Simulation summary

r2SCAN+D3(BJ) predicts that beta-InSe (-1% uniaxial strain along [0001]) has a mean transverse normal strain of 0.139 %.
PET-OMat-S (machine-learned potential) predicts that the Ru-Rh-Co-Al compound RuRhCo₂Al₄ (space group I4/mmm, #139) has a ΔEf of -0.74 eV atom⁻¹.
DFT (LDA) predicts that SnBiS (space group C2/m) (at 6 GPa) has a near-Fermi-level density of states (DOS, window half-width ≈ 0.2 eV) of 0.224 states/eV per atom.
DFT (r2SCAN) predicts that the lead ruthenium tantalum oxide Pb₂RuTaO₆ (space group P4/mmm, #123) (at 10 GPa) has a V/N of 12.4 Å³/atom.
r2SCAN+rVV10 gives GeSb₄Se₇ (space group P-3m1, #164) an a of 4.019 Å, a c of 22.53 Å, a density ρ of 5.861 g cm⁻³, a mean NN distance of 2.812 Å, a shortest Sb nearest-neighbour distance of 2.788 Å and a longest center-to-vertex distance in the Sb coordination polyhedron of 2.998 Å.
DFT (r2SCAN) predicts that Sb₄Te₃ (space group R-3m, #166) (+3.6% shear strain between [11-20] and [0001]) has an E_strained − E_unstrained of 2.778 meV/atom and a tangential stress of 0.734 GPa.
hybrid DFT (HSE06) predicts that the strontium lead oxide Sr₃Pb₅O₈ (space group Cm, #8) has a theoretical smallest valence-to-conduction band gap at the same k-point of 2.699 eV.
DFT (r2SCAN) predicts that the molybdenum ruthenium iridium oxide MoRuIrO₆ (space group P-3m1, #164) (P-3m1 order with 0% unlike pairs) has a near-Fermi-level density of states (DOS, window half-width ≈ 0.4 eV) of 0.262 states/eV per atom, a spin polarization near EF of -6.61 %, a highest spin magnetic moment among all atomic sites of 1.781 μB and an energy per atom referenced to the P3m1 atomic arrangement of -1.806 meV/atom.
r2SCAN+rVV10 gives ZrTa2Se4Te2 (space group P3m1) a ΔEf of -0.91 eV atom⁻¹.
v2-sregTM predicts that V₂Sn₃S₃Se₇ (space group P3m1, #156) (on the lattice of V2Pt3S3Se7) has a magnetic moment per atom of 0.16 μ_B/atom.
MEAM (force field) predicts that the Co-Cu compound Co₄Cu₃ (space group I4/mmm, #139) (-1% uniaxial strain along [100]) has a V/N of 11.4 Å³/atom.
DFT (PBEsol) gives K₂CdGeSe₃S (space group Cmc2₁, #36) a V/N of 26.2 Å³/atom.
DFT (r2SCAN) gives CdZrF6 (space group P-31c) a V/N of 15.8 Å³/atom.
DFT (r2SCAN) gives the Ti-Rh compound Ti₇Rh₆ (space group R-3m, #166) a ΔEf of -0.63 eV atom⁻¹.
DFT (r2SCAN) gives AuCu3-type PuAl₃ (remark: not the ground state) a magnetic moment per atom of 1.35 μ_B/atom.
r2SCAN+SOC predicts that Sc8Sn4TeSe3 (space group R-3m) has a V/N of 23.7 Å³/atom.
PET-OMAD-S (machine-learned potential) predicts that LaLuAsBi (space group R3m, #160) (+1.5% biaxial strain in the (0001) plane) has a V/N of 29.1 Å³/atom.
r2SCAN+rVV10 predicts that Ga₄Al₂N₃AsP₂ (space group R3, #146) (+2.4% biaxial strain in the (0001) plane) has a near-Fermi-level density of states (DOS, window half-width ≈ 0.4 eV) of 0.064 states/eV per atom.
DFT (PBEsol) predicts that the Hf-Cr-Fe compound Hf₄CrFe₃ (space group P4/mmm, #123) has a density ρ of 12.66 g cm⁻³, a mean NN distance of 2.700 Å, an a of 3.120 Å, a c of 12.58 Å and a ⟨d⟩ from the Hf site to its 8 NNs of 2.709 Å.
vdW-DF2 predicts that La₄BiSe₂S (space group Fmmm, #69) (remark: doubtful: it includes the strain energy of another functional's geometry) has a ΔEf of -1.75 eV atom⁻¹.
DFT (PBEsol) predicts that the Au-Ni-In compound AuNi₄In (space group P-6m2, #187) has a near-Fermi-level density of states (DOS, window half-width ≈ 0.2 eV) of 1.007 states/eV per atom.
r2SCAN+SOC predicts that the niobium aluminum nitride Nb₃AlN₂ (space group P6₃/mmc, #194) (-3% biaxial strain in the (0001) plane, other dimensions held) has a near-Fermi-level density of states (DOS, window half-width ≈ 0.4 eV) of 0.595 states/eV per atom, an E_strained − E_unstrained of 33.81 meV/atom and a ⟨σ∥⟩ (tension positive) of -11.28 GPa.
PBEsol+DMFT predicts that RuZn7 (space group Fm-3m) (-2% uniaxial strain along [001]) has a long-time d-shell moment in the paramagnet (maximum over sites) of 0.126 μB, a max. instantaneous d moment of 1.329 μB and a quasiparticle mass enhancement 1/Z of 1.095.
MACE-MPA-0 (machine-learned potential) gives Mn4WIn3 (space group P4/mmm) a bulk modulus B of 88 GPa.
GLLB-SC gives KMg₄PAs₂ (space group P4/mmm, #123) (at 1 GPa) (remark: doubtful) an effective mass of electrons of 0.38 m_0.
PET-OMat-S (machine-learned potential) predicts that the molybdenum iridium cobalt silicide Mo₄IrCoSi₂ (space group P-4m2, #115) has a V/N of 14.1 Å³/atom.
DFT (LDA) gives TeAsBr (space group P2₁/m, #11) (remark: doubtful: it includes the strain energy of another functional's geometry) a ΔEf of -0.34 eV atom⁻¹.
DFT (PBEsol) predicts that CsSbTe₂ (space group R3m, #160) (remark: without LO-TO splitting) has a maximum zone-center phonon frequency (no LO-TO splitting) of 151 cm⁻¹.
DFT (r2SCAN) gives KC₂N₂I (space group C2/m, #12) a V/N of 25.0 Å³/atom.
DFT (r2SCAN) gives Ba4CuNiF12 (space group C2/m) a highest spin magnetic moment among all atomic sites of 1.641 μB.
LAK predicts that the Nb-Cu compound NbCu₃ (space group Fm-3m, #225) has a reflectance (589 nm) of 53.82 %, a refractive index at a wavelength of 589 nm of 2.669, an absorption index k at 589 nm of 3.108, a refractive index at a wavelength of 193 nm of 1.733 and an absorption index k at 193 nm of 2.054.
DFT (LDA) predicts that Na4HgP2 (space group R-3m) (+0.75% uniaxial strain along [0001]) has a theoretical smallest valence-to-conduction band gap at the same k-point of 0.916 eV.